Calculated properties

1. Ru4GeSi3 (R3), -1.5% uniaxial strain along [0001]: GW (G0W0 from PBE) (remark: doubtful: the step to a band edge, which was taken from another method's bands, may not hold here) calculated band gap 0.3 eV
2. Co1 Fe2 Ni2 (R3m, #160): PBEsol V/N 11 Å3/atom
3. cinnabar HgTe (P3121): PBEsol G_H 14.95 GPa, modulus of elasticity (Hill average) 38.75 GPa, elastic stiffness c11 48.10 GPa, elastic stiffness c12 16.48 GPa, elastic stiffness c13 25.84 GPa, elastic stiffness c33 56.35 GPa; vs expt.: HgTe (F-43m): shear modulus 14.6 GPa (290 K, Hill average from single-crystal stiffnesses), Young's modulus 39.4 GPa (290 K, Hill average from single-crystal stiffnesses)
4. K2Fe3Ge5O14 (P-1): PBE+U V/N 14 Å3/atom
5. KCdAs (P4/nmm), on the lattice of KMnAs: PBEsol (remark: doubtful: the gap is so narrow that the bands may be crossed or inverted) calculated band gap 0.1 eV
6. ordered AlAs₀.₅Sb₀.₅ (P3m1, #156), -2% biaxial strain in the (0001) plane: PET-OMat-S (machine-learned potential) (remark: without LO-TO splitting) highest-frequency Γ mode without LO–TO splitting 352 cm⁻¹
7. I1 N1 Pt2 (P4̄m2, #115): r²SCAN (remark: doubtful) lattice parameter c 6.455 Å, average nearest-neighbor distance at the 4-coordinate I site 2.648 Å
8. Hf1 Se4 Sn1, ultrathin sheet: PBEsol formation enthalpy -0.8 eV per atom
9. PbMgS2 (R3m): rev-vdW-DF2 V/N 28 Å3/atom
10. spinel CdY₂Se₄ (Fd3̄m, #227): PBEsol V/N 28 Å3/atom
11. lonsdaleite Ge, +0.75% biaxial strain in the (0001) plane: SevenNet-l3i5 (machine-learned potential) energy difference ΔE with respect to the unstrained lattice 0.822 meV atom⁻¹, average in-plane stress (σ_xx + σ_yy)/2 (tensile > 0) 0.724 GPa
12. PtGe3Se3Te (P4/mmm), +2% uniaxial strain along [110]: BLYP (remark: doubtful) average DOS within approximately ±0.2 eV of the Fermi level 0.226 states/eV per atom